Calculated properties

r2SCAN+rVV10 gives Al substituting for Ga in D019 Ti3Ga [P63/mmc] (1 in 6) a substitution energy of 0.25 eV.